Calculated properties

Compound; System; Method; net number of unpaired electrons at 0.8 Å; net number of unpaired electrons at 0.9 Å; net number of unpaired electrons at 1 Å; net number of unpaired electrons at 1.1 Å; net number of unpaired electrons at 1.3 Å; net number of unpaired electrons at 1.4 Å
pair of neutral Zr and Sb atoms in vacuum; lowest electronic state found, spin-unrestricted; scalar-relativistic r2SCAN; 1; 1; 1; 1; 3; 3